We ran HSE06@PBE on CaWO4 in I41/a and found that its theoretical VBM–CBM gap is 5.84 eV.

We ran PBE+rVV10L on Pb3GeO4 in Cm (under 3 GPa pressure) and found that its theoretical Eg (direct) is 1.428 eV.

When cobalt palladium nickel germanide (CoPdNi2Ge4) in Pm (uniaxial [100] strain of +0.75%) is calculated with PBEsol, the average volume per atom is 13.7 Å^3/atom.

We ran PET-MAD-S 1.6 (machine-learned potential) on the Tl-In compound TlIn in R-3m and found that its average volume per atom is 28.2 Å^3/atom.

We ran LDA on a sheet of GeSb2Se4 (-1% uniaxial strain in its plane, at right angles to a shortest lattice vector) (remark: doubtful) and found that its electron affinity (EA) is 4.73 eV.

We ran SevenNet-l3i5 (machine-learned potential) on Ge3Sb2S3Te3 in Cm and found that its average volume per atom is 28.6 Å^3/atom.

Experiment gives Bi (phase not stated) a band gap of 0.8 eV (monolayer, planar honeycomb bonded to SiC(0001), topologically nontrivial gap). When Bi in Pmma (initial space group: Pmma) is calculated with RPBE, the theoretical VBM–CBM gap is 0.00 eV.

We ran PBEsol on MnFe2Ni3 in P2/m (-0.75% biaxial strain in the (001) plane) and found that its longest Mn bond length in the first coordination shell is 2.486 Å and its strain perpendicular to the (001) plane is 0.277 %.

When nickel cadmium titanium oxide (NiCdTi2O6) in R3 (cell parameters taken from NiZnTi2O6) is calculated with PW91, the net magnetic moment μ is 0.20 μB per atom.

When CdGeO2Br2 in Pmm2 (at 6 GPa) is calculated with LDA, the average volume per atom is 16.7 Å^3/atom.

When Ba2SrHf3O9 in P4/mmm is calculated with PBE0@PBE, the theoretical VBM–CBM gap is 6.06 eV.

We ran PET-OMat-S (machine-learned potential) on cobalt germanide (CoGe) in Pm-3m and found that its modulus of rigidity (Hill average) is 20.29 GPa, its Young's modulus E in the Hill approximation is 58.18 GPa, its single-crystal elastic constant C11 is 175.7 GPa, its single-crystal elastic constant C12 is 131.2 GPa, its single-crystal elastic constant C44 is 19.09 GPa and its ν (Hill average) is 0.434.

When LiBaAs in P-6m2 is calculated with SevenNet-l3i5 (machine-learned potential), the average volume per atom is 27.7 Å^3/atom.

When cadmium zinc tin oxide (CdZnSn2O6) in R3 (sheared by +3% between the [11-20] and [0001] axes) is calculated with PBE (remark: doubtful), the hole eff. mass (directional harmonic avg.) is 2.340 m_e.

When BaSrHfZrO6 in F-43m is calculated with PBE, the ΔHf is -3.34 eV per atom.

When SnSi5C4Ge2 in P3m1 (-1.5% biaxial strain in the (10-10) plane) is calculated with PET-MAD-S 1.6 (machine-learned potential), the energy relative to the unstrained structure is 5.965 meV per atom and the mean in-plane stress σ∥ (positive = tensile) is -4.583 GPa.

As measured, Fe (cubic) has a density of 7874 kg/m³ (298 K). When hcp Fe in P63/mmc is calculated with PBEsol, the theoretical density is 9.468 g cm⁻³, the average distance from each atom to its closest neighbor is 2.377 Å, the unit cell dimension a is 2.427 Å, the cell length c is 3.840 Å and the mean Fe-site bond distance (CN = 12) is 2.402 Å.

We ran BLYP on ZrAgTeSe in R3m (at 2 GPa) and found that its N(E) within ~0.2 eV of EF is 0.581 states/eV per atom and its mean Fermi speed is 3.849 10⁵ m/s.

We ran PBEsol on GeSi2 in C2/m and found that its lowest ω_opt(Γ) (< 0 if imaginary) is 96.77 1/cm.

We ran PBE on SnGe2SiO8 in Pmmm (remark: without LO-TO splitting) and found that its highest optical phonon frequency at Γ is 832 1/cm.

When InGaAsSb in Cm is calculated with PET-OMat-S (machine-learned potential), the average volume per atom is 29.9 Å^3/atom.

When thiospinel CuIr2S4 in Fd-3m is calculated with rVV10 (remark: doubtful: it includes the strain energy of another functional's geometry), the ΔHf is -0.46 eV per atom.

We ran r2SCAN on Co2PBr in P-6m2 (-1% biaxial strain in the (0001) plane) (remark: doubtful) and found that its N(E) within ~0.2 eV of EF is 0.321 states/eV per atom.

When cristobalite-type BAsO4 (+3% (001) biaxial strain) is calculated with HSE06@PBE, the theoretical VBM–CBM gap is 6.27 eV.

We ran GLLB-SC on scandium gallium aluminum nitride (ScGa2AlN4) in P-42m and found that its CBM effective mass is 0.28 m_e.

We ran r2SCAN on Ag2Cu3InSn2 in Pm and found that its unit cell dimension a is 5.370 Å, its lattice constant b is 4.186 Å, its cell length c is 6.447 Å, its theoretical density is 8.753 g cm⁻³, its average distance from each atom to its closest neighbor is 2.650 Å and its β (conventional cell) is 96.81 deg.

When cesium lead selenide (Cs2PbSe3) in C2/m (under 3 GPa pressure) is calculated with GLLB-SC, the hole eff. mass (directional harmonic avg.) is 0.580 m_e.

When Al2B3N4As in Cm is calculated with PET-OMAD-S (machine-learned potential), the ΔHf is -0.69 eV per atom.

When manganese iron boride (MnFe3B4) in Pm is calculated with MACE-MPA-0 (machine-learned potential), the modulus of rigidity (Hill average) is 162.3 GPa, the Young's modulus E in the Hill approximation is 391.1 GPa, the ν (Hill average) is 0.205, the polycrystalline longitudinal sound velocity is 7.862 km s⁻¹, the transverse acoustic velocity vT in polycrystalline form is 4.792 km s⁻¹ and the Debye temperature (elastic) is 794.5 K.

When CoNi3Si4 in Pm is calculated with r2SCAN, the average volume per atom is 11.8 Å^3/atom.

When ZrClF in P6_3/mmc is calculated with PBEsol, the average volume per atom is 22.2 Å^3/atom.

When Hf2ZrTiS8 in P2/m (+4.5% uniaxial strain along [010]) is calculated with PBE+D3(BJ) (remark: without LO-TO splitting), the highest optical phonon frequency at Γ is 338 1/cm.